Computed values

HSE06 ΔSCF on r2SCAN geometries run on InGaZnO4 (amorphous), Zn atom (with a share of the trapped electrons; neighbours O at 1.89 and 2.01 Å; nearest metal Ga at 2.48 Å; 1.63 Å from the defect) at an O vacancy (charge 0; the missing O was bonded to 1 Ga and 2 Zn; nearest metals Zn at 1.6 Å, Ga at 1.7 Å, Zn at 1.8 Å, Zn at 2.7 Å and Zn at 3.3 Å) (remark: not checked against measurements; a learned potential made the glass) finished: Zn 2p core-level binding energy shift relative to the Zn average in the defect-free film = 0.65 eV